DFT results

| Formula | Symmetry | Case | Method | Remark | ΔE$_{sub}$ [eV] |
|---|---|---|---|---|---|
| β-Li3PO4 | Pmn21 | Br substituting for O (site 3 of 3), 1 in 16 | r2SCAN meta-GGA | - | 6.5 |
| Nb$_2$PtNi | No. 123 | palladium-on-nickel substitution, 1 in every 8 substituted | optPBE-vdW | doubtful: it includes the strain energy of another functional's geometry | -0.2 |
| Cu10Sn3 | P63/m | Al substituting for Sn, 1 in 6 | HSE06 hybrid DFT | doubtful | -0.5 |
| SnGe$_5$SeTe$_5$ | No. 1 | antimony-on-tin substitution, 1 in every 4 substituted | optB88-vdW | doubtful: it includes the strain energy of another functional's geometry | 1.2 |
| ZrNi2Al5 | I4/mmm | W substituting for Zr, 1 in 5 | MS0 | doubtful: it includes the strain energy of another functional's geometry | 2.2 |
| Al$_3$N$_2$P | No. 119 | germanium-on-phosphorus substitution, 1 in every 9 substituted | r2SCAN meta-GGA | - | 2.5 |
| Mg$_3$Pt$_{12}$Ag | No. 123 | lithium-on-magnesium substitution (site 1 of 2), 1 in every 6 substituted | HSE06 hybrid DFT | - | 1.0 |
| WMoS$_2$Te$_2$ | No. 160 | bismuth-on-molybdenum substitution, 1 in every 4 substituted | DFT (PBEsol) | doubtful: it includes the strain energy of another functional's geometry | 4.2 |
| Ga4As3Sb | Pmm2 | Ge substituting for As (site 1 of 2), 1 in 12 | DFT (PBEsol) | doubtful | 0.8 |
| Zr$_3$Te$_2$ | No. 139 | iodine-on-tellurium substitution, 1 in every 10 substituted | rVV10 | - | 0.1 |
| Au$_5$In$_9$Sn | No. 8 | palladium-on-gold substitution (site 1 of 5), 1 in every 15 substituted | HSE06 hybrid DFT | - | -0.8 |
| TaWMo2Se8 | Cm | Sb substituting for Mo (site 1 of 2), 1 in 4 | TM | doubtful: it includes the strain energy of another functional's geometry | 4.2 |
| MoN | No. 156 | antimony-on-molybdenum substitution, 1 in every 18 substituted | optPBE-vdW | doubtful: it includes the strain energy of another functional's geometry | 3.9 |
| ZnSiO$_3$ | No. 72 | gallium-on-silicon substitution, 1 in every 8 substituted | r2SCAN meta-GGA | - | 5.7 |
| Fe$_3$AuO | No. 63 | sulfur-on-oxygen substitution, 1 in every 6 substituted | HSE06 hybrid DFT | - | 2.6 |
| Ti$_2$Co$_3$Ge | No. 194 | arsenic-on-germanium substitution, 1 in every 6 substituted | SevenNet-l3i5 (machine-learned potential) | - | -0.2 |
| Pt$_9$ZnSn$_2$ | No. 123 | lead-on-tin substitution, 1 in every 8 substituted | DFT (PBEsol) | - | 1.3 |
| AuCu$_3$ | No. 194 | lithium-on-copper substitution, 1 in every 18 substituted | SevenNet-0 (machine-learned potential) | - | -0.7 |
| FrZnAs | P-6m2 | In substituting for Zn, 1 in 12 | DFT (PBEsol) | - | 0.7 |
| Ge$_2$ZrF$_8$ | No. 12 | chlorine-on-fluorine substitution (site 3 of 3), 1 in every 32 substituted | HSE06 hybrid DFT | doubtful: it includes the strain energy of another functional's geometry | 2.2 |
| GeSi$_3$C | No. 160 | aluminum-on-silicon substitution (site 3 of 6), 1 in every 18 substituted | HSE06 hybrid DFT | - | 1.3 |
| Fe3Ni13 | P-6m2 | Au substituting for Ni (next to 12 Ni), 1 in 39 | r2SCAN meta-GGA | doubtful: it includes the strain energy of another functional's geometry | 0.5 |
| Ag$_2$HgSnS$_2$Te$_2$ | No. 5 | arsenic-on-sulfur substitution, 1 in every 8 substituted | r2SCAN meta-GGA | - | 1.1 |
| Mn$_2$AlB$_2$ MAB phase | No. 65 | palladium-on-aluminum substitution, 1 in every 5 substituted | r2SCAN meta-GGA | doubtful | -0.3 |
| Sn$_2$GeSi$_3$N$_8$ | No. 12 | aluminum-on-silicon substitution (6-fold site), 1 in every 6 substituted | SevenNet-0 (machine-learned potential) | - | -0.4 |
| sudovikovite (PtSe$_2$) | - | tellurium-on-platinum substitution, 1 in every 9 substituted | r2SCAN+D3(BJ) | - | 1.8 |
| Ba2Ir3O8 | C2/m | Cl substituting for O (site 2 of 3), 1 in 16 | DFT (PBEsol) | - | 1.3 |
| γ′-Ni$_3$Al | No. 221 | rhodium-on-aluminum substitution, 1 in every 8 substituted | DFT (PBEsol) | - | 2.1 |
| NbW$_3$CN$_3$ | No. 187 | tantalum-on-tungsten substitution, 1 in every 9 substituted | PET-MAD-S 1.6 (machine-learned potential) | - | -2.0 |
| Mg$_2$Cd$_2$S$_3$Te | No. 156 | selenium-on-tellurium substitution, 1 in every 4 substituted | BEEF-vdW | - | -0.7 |
| Ca6SnO8 | Fm-3m | P substituting for O (6-fold site), 1 in 16 | MACE-MPA-0 (machine-learned potential) | - | 7.1 |
| Ta2Co | I4/mcm | As substituting for Co, 1 in 8 | DFT (PBEsol) | - | -0.8 |